Calculated properties

In$_{7}$MgAu$_{4}$ in Fd-3m, well-separated dopants by TM (remark: doubtful: it includes the strain energy of another functional's geometry) -> interaction energy of the pair (negative for attraction) 0.126 eV
Ga$_{2}$Ag$_{4}$LaCa$_{5}$ in Cmmm, short dopant–dopant distance by DFT (PBEsol) (remark: doubtful) -> interaction energy of the pair (negative for attraction) 0.006 eV
Zn$_{8}$CS$_{7}$ in P3m1, middle pair by DFT (PBEsol) (remark: doubtful) -> interaction energy of the pair (negative for attraction) -0.029 eV
Re$_{2}$Ta$_{9}$Si$_{16}$ in P1, short dopant–dopant distance by hybrid DFT (HSE06) (remark: doubtful: it includes the strain energy of another functional's geometry) -> interaction energy of the pair (negative for attraction) -1.524 eV